DFT results

## aqueous-phase reaction of H2O with Ge(GeH₃)₂(OH)-GeH₃ (Ge cluster model) that breaks the Ge-Ge bond, +3 explicit H2O, pure H2O, direct, no adduct
ωB97M-V/SMD//B3LYP-D4 results
remark: this method missed its lab check; in ωB97M-V/SMD it lies below a neighboring minimum, so is no barrier from that side
ΔG of TS2 vs. separated reactants (H transfer, 25 °C): 122.7 kJ/mol

## aluminum nitride AlN, Ge substitutional on N, net spin moment: 2 μB for charge +1, 1 μB for charge 0
HSE results
remark: such values missed their lab check
Franck–Condon shift dFC in charge state +1, from the geometry of charge state 0: 0.74 eV
Huang-Rhys parameter for charge state +1, from the relaxed geometry of charge state 0: 15
1D effective phonon energy ħΩ, charge +1, +1/0 CCD: 40 meV
Franck–Condon shift dFC in charge state 0, from the geometry of charge state +1: 0.82 eV
Huang-Rhys parameter for charge state 0, from the relaxed geometry of charge state +1: 16
1D effective phonon energy ħΩ, charge 0, +1/0 CCD: 45 meV

## decomposition of surface-bound CH₃C(C)CH to surface-bound CH₃C(C)C and hydrogen adatom on Rh(111)
RPBE//rev-vdW-DF2 results
activation barrier relative to the adsorbed reactant: 0.80 eV

## Si(111):H with one H per top Si, etch step (*Si)SiCl3 + HCl(g) → *SiH + SiCl4(g) (HCl breaking the last Si-Si back bond; once the site has reacted with 2 HCl), surface area of 1.15 nm² per cell
transition-state theory on r²SCAN+rVV10 results
remark: this method missed its lab check on barriers; a higher saddle may lie on the way; other bonds change too
common logarithm of the reaction frequency per free site in s⁻¹ at 25 °C, gas supplied at 1 Torr: -23.0
common logarithm of the reaction frequency per free site in s⁻¹ at 250 °C, gas supplied at 1 Torr: -11.8
common logarithm of the reaction frequency per free site in s⁻¹ at 600 °C, gas supplied at 1 Torr: -5.7
common logarithm of the elementary-step rate constant in s⁻¹ at 25 °C, referenced to the adsorbed state: -16.7
common logarithm of the elementary-step rate constant in s⁻¹ at 250 °C, referenced to the adsorbed state: -4.6

## β-Si3N4(0001) with 6.0 F and 6.0 NH per nm², C atom (in C4H10AlO; bonded to 3 H and Al) of reacted AlMe2(OiPr) (split into C4H10AlFO (with F from the slab, on F) and CH3 (on Si)), θ = 0.67 nm⁻²
r²SCAN ΔSCF on r²SCAN+rVV10 geometries results
remark: its lab check passed, but had no case like this; other products may be lower
C 1s XPS binding energy referred to the vacuum level of the surface before adsorption and calibrated to a single measured peak: 288.85 eV

## gas-phase dissociation c-C4H2F6 → C4H2F5 (SMILES F[C]1CC(F)(F)C1(F)F) + F, parent molecule: 1,1,2,2,3,3-hexafluorocyclobutane
r²SCAN-D4//ωB97X-D3(BJ) results
remark: not checked against measurements
bond dissociation energy at 0 K: 4.89 eV

## the transition state of the gas-phase ligand exchange WOCl4 + SiH(CH3)3 → WH(O)Cl3 + SiCl(CH3)3, singlet path
ωB97X-D3(BJ) results
d(W–Cl) of the breaking bond: 2.55 Å
W–Cl Mayer BO (bond being broken): 0.55
d(Si–H) of the breaking bond: 1.74 Å
Si–H Mayer BO (bond being broken): 0.32
W···H separation in the nascent bond: 1.77 Å
Mayer bond order of the developing tungsten–hydrogen bond: 0.55

## gaseous PClBr2, name: dibromochlorophosphine
r²SCAN-D4//ωB97X-D3(BJ) results
remark: this method's mean absolute error is over its lab check's limit
vertical ionisation energy (VIE): 9.75 eV

## m-HfO₂, pair made of a F interstitial defect and a H interstitial defect, charge -1, spin 1/2, about C1 symmetry, nucleus: Hf with 7 O at 2.04 to 2.25 Å, 3.52 Å from the atom with the most spin
HSE results
remark: hardly checked against measurements for such a metal; this charge is never the stable one; the orbital term is left out, and may be large; the isotropic part lacks core polarization
Hf-177 isotropic HFCC: 12.1 MHz
dipolar ¹⁷⁷Hf hyperfine coupling constant T (A∥ = a_iso + 2T): -0.40 MHz

## Mg-Ag-Cd compound MgAg₂Cd (Fm-3m)
TASK results
remark: not checked against measurements
ballistic conductance per unit area across the (001) plane: 0.789 ×10¹⁵ S/m²
ballistic conductance per unit area across the (110) plane: 0.773 ×10¹⁵ S/m²
ballistic conductance per unit area across the (111) plane: 0.809 ×10¹⁵ S/m²
direction-averaged specific Sharvin conductance: 0.789 ×10¹⁵ S/m²

## otherwise H-covered Ge(001)-2×1, with its top layer of Si, band of the Si-H stretch of SiH2 bonded to two Ge (the lower in wavenumber of 2 such; one mode per cell) at the reacting site before the step Cl* + H* → HCl(g) (with both atoms from the first of two neighbouring top atoms that aren't dimerised (SiH-Cl and SiH-H); each site atom also has an outer H), 2.6 nm² cell
r²SCAN+rVV10 results
mean internuclear distance r of the bonds taking part in the stretch: 1.493 Å
Cartesian force constant of the bonded pair projected onto the bond axis: 15.9 eV/Å²

## gas-phase electron-impact dissociative ionization e + MoFCl₃ → MoCl₃⁺ + F + 2e
PBE0-D3(BJ)//ωB97X-D3(BJ) results
remark: not checked against measurements
0 K thermochemical threshold energy: 13.53 eV

## wurtzite-type AlN with zinc substituted on 16.7% and titanium on 16.7% of the cation sites, (0001) film, +3% epitaxial strain, one Al₃₂Zn₈Ti₈N₄₈ SQS supercell, single-domain state
r²SCAN+rVV10 results
clamped-ion term e33^(0): -0.52 C m⁻²
internal-strain contribution to the piezoelectric constant e33: 3.12 C m⁻²
elastic stiffness coefficient C33, clamped-ion contribution: 372 GPa

## amorphous InGaZnO4 of low density (5.24 g/cm³), O atom (neighbours Zn at 1.91 Å (which has 3 O), Ga at 1.91 Å (3 O), Zn at 1.92 Å (4 O), Zn at 2.11 Å (4 O); 2.74 Å from the defect) at an O vacancy (charge 0; the missing O was bonded to 1 In, 1 Ga and 1 Zn; nearest metals In at 1.4 Å, Ga at 1.4 Å, Zn at 2.6 Å, Zn at 3.4 Å and Zn at 3.5 Å)
r²SCAN results
remark: not checked against measurements; a learned potential made the glass; with the core hole its sign may differ
O 1s XPS binding energy shift (initial-state approximation) referenced to the mean of all O sites in the defect-free film: 0.64 eV
defect-induced initial-state shift in the O 1s binding energy of the same atom: 0.53 eV

## CH₃-terminated amorphous SiO₂ (4.1 Si-CH₃ nm⁻²), surface C atom (bonded to 3 H; 1.3 Å below the adsorbate-free surface's top heavy atom) beside reacted atomic Cl (bonded to the surface, from which CH3 came loose), θ = 0.69 nm⁻²
HSE06 ΔSCF on r²SCAN+rVV10 geometries results
remark: its lab check passed, but had no case like this; one small patch, and a learned potential made the glass; other products may be lower; about the mean of a spin-split line
C 1s XPS binding energy referred to the vacuum level of the surface before adsorption and calibrated to a single measured peak: 290.36 eV

## gaseous RhFCl⁻, anion of: chlorofluororhodium
ωB97M-V//ωB97X-D3(BJ) results
multiplicity of the electronic ground state: 3

## a free-standing (0001) film of 2 cation layers cut from wurtzite (P63mc) GaN, 2×2 cell, with 1 × (N³⁻ added on the positive face and N³⁻ taken off on the negative face) per 35 Å² cell, faces named by its polarization as cut
HSE06 on r²SCAN+rVV10 geometries results
remark: not checked against measurements; the film left that phase as it relaxed, and what it became depends on the search; the phase may yet survive in DFT; rough, as the bare film leaves this phase
surface charge-pair formation energy E_f with respect to the clean film (per pair, negative when favoured): 4.683 eV

## the aqueous oxidation of the Si-H bond of Si(NH2)3-H (a cluster model of hydrogen-rich nitride or polysilazane) by H2O2, 3 further explicit waters, etchant at 1 mol/L, multistep oxidation
ωB97M-V/SMD//B3LYP-D4 results
remark: this method missed its lab check
G(INT4, adduct) − G(separated reactants) at 25 °C: -22.4 kJ/mol
G(product complex) − G(separated reactants) at 25 °C: -460.5 kJ/mol

## oxidative attack of aqueous HO₂⁻ on the Si–Ge bond of the SiH₂(OH)–Ge(SiH₃)₃ cluster model of SiGe, explicit solvation by 3 extra waters, 1 molar etchant, oxidation in more than one elementary step
r²SCAN-D4/SMD//B3LYP-D4 results
remark: this method missed its lab check
Gibbs energy change ΔG for forming the prereaction complex from the separated reactants at 25 °C: -17.1 kJ/mol
ΔG‡(TS1) vs. separated reactants (Si–O formation, 25 °C): 20.4 kJ/mol
G_rel of the intermediate (adduct, 25 °C, separated reactants as reference): -17.0 kJ/mol
ΔG(TS2) vs. separated reactants (Ge–O forming, Si–Ge and O–O breaking, H transfer, 25 °C): -27.1 kJ/mol
G(product complex) − G(separated reactants) at 25 °C: -431.9 kJ/mol

## 4H-SiC, pair made of a C-on-Si antisite and a Cl substitutional on C, 4H polytype, charge +3, Cs symmetry, local vibrational mode: the 2nd highest of 4
HSE06 at r²SCAN's lattice results
remark: may lie within the host's longitudinal optical band
mode frequency (harmonic): 1021 cm⁻¹

## titanium-doped HfO₂ in the polar Pca2_1 phase, Ti on 6.25% of cation sites, -1% biaxial strain relative to the polar phase's (001) plane, lowest-energy orientation for this phase, one Hf₃₀Ti₂O₆₄ SQS cell
r²SCAN+rVV10 results
unit-cell volume per cation site: 32.37 Å^3
mean biaxial stress (tension positive): -5.0 GPa

## reaction 3 Mo(N(CH3)2)4(g) + SiCl4(g) → Mo3Si(s) + 12 CH3NCH2(g) + 4 H2(g) + 4 HCl(g)
CCSD(T) with measured sublimation enthalpies and rev-vdW-DF2's formation energy of the solid results
ΔHr at 298 K: 7.51 eV

## clean (0001) surface of cobalt, C atom (bonded to 3 H and C; one of 2 alike) of intact adsorbed iPrOH, θ = 1.19 nm⁻²
RPBE ΔSCF on r²SCAN+rVV10 geometries results
remark: the hole is probably overscreened in this small cell
C 1s binding energy (referenced to the Fermi level, calibrated to one measured line): 284.88 eV

## the gas-phase ion-pair formation e⁻ + In(O2CH) → In⁺ + O2CH⁻ + e⁻
CCSD(T)//ωB97X-D3(BJ) results
remark: not checked against measurements
0 K thermochemical threshold energy: 6.79 eV

## alpha-Al2O3 (R-3c), interstitial O, charge +2, spin 1, about C1 symmetry, nucleus: O with 1 O at 1.33 Å and 3 Al at 1.88 to 2.18 Å, 1.33 Å from the atom with the most spin
PBEsol on HSE06 geometries results
remark: a lower, rearranged state exists; the ground state is unsure
isotropic hyperfine interaction with the oxygen-17 nucleus: -6.35 MHz
b(¹⁷O) in A∥ = a + 2b: -15.5 MHz
quadrupolar coupling constant χ of oxygen-17: -14.1 MHz
net unpaired spin inside the atomic Voronoi polyhedron: 0.260 electrons

## amorphous indium gallium zinc oxide (In:Ga:Zn = 1:3:6 in atomic ratio) with interstitial oxygen, at a site where it rests at charge 0 as a peroxide ion, with O bonded to Ga at 2.25 Å, In at 2.27 Å, and O bonded to Ga at 1.92 Å, Zn at 2.03 Å, Zn at 2.27 Å
HISS results
remark: a learned potential made the glass; not checked against measurements, and a related check on crystals missed; a single hole may be bound too weakly; one site in one model
E_CBM - E(0/−): 0.96 eV
E_CBM - E(−/2−): 1.87 eV
E(0/−) - E_VBM: 2.57 eV
E(−/2−) - E_VBM: 1.66 eV

## gas-phase reaction BiH2(NiPr2) → BiH2(NHiPr) + propene
CCSD(T)//PBE0-D3(BJ) results
remark: not checked against measurements
enthalpy of activation, ΔH‡, at T = 298 K for one step: 248.6 kJ/mol

## the aqueous cleavage of the Si-Br bond of SiH(SiH3)2-Br (a cluster model of silicon after a halogen's etch) by F⁻, 3 further explicit waters, etchant at 1 mol/L, associative path
LC-ωPBE-D3(BJ)/SMD//B3LYP-D4 results
remark: this method missed its lab check
Gibbs energy change ΔG for forming the prereaction complex from the separated reactants at 25 °C: 34.9 kJ/mol
G_rel of the intermediate (adduct, 25 °C, separated reactants as reference): -31.3 kJ/mol
G(product complex) − G(separated reactants) at 25 °C: -39.6 kJ/mol

## gaseous InBr3(NCMe), NCMe: acetonitrile
PBE0-D3(BJ) results
central-atom-to-ligand In-Br distance: 2.466 Å
central-atom-to-ligand In-N distance: 2.304 Å
intrinsic atomic orbital charge on the central In: 0.80 e
QTAIM charge on the central In: 1.53 e

## one Ir adatom on freestanding intact graphene with the in-plane lattice expanded by 4% biaxially, at the saddle point for penetration through the sheet
r²SCAN+rVV10 results
d⊥ from the sheet mid-plane: 0.00 Å
electrons lost by Ir according to Bader charge analysis: 0.72 e
Hirshfeld spin moment of Ir: 0.41 Bohr magnetons
N↑ − N↓: 1 Bohr magnetons
distance of closest approach between Ir and C atoms: 1.95 Å
E_def of the sheet: 12.60 eV

## isolated slab of 6 cation layers cleaved from bulk Fm-3m fluorite CeO₂ parallel to (111), clean slab
one-shot HSE06 on r²SCAN+rVV10 orbitals and geometries results
remark: not checked against measurements; one-shot gaps come out too wide in this compound; the k-mesh can miss a band edge
bulk-referenced electron affinity (average of the two surfaces): 2.78 eV

## an isolated pair of neutral Mo and Tc atoms, lowest electronic state found, relative to the separate atoms
scalar-relativistic LDA results
remark: not checked against measurements
interatomic potential at 0.7 Å: 870.7 eV
interatomic potential at 0.8 Å: 513.6 eV
interatomic potential at 0.9 Å: 298.0 eV
interatomic potential at 1 Å: 172.8 eV
interatomic potential at 1.1 Å: 99.90 eV
interatomic potential at 1.2 Å: 56.36 eV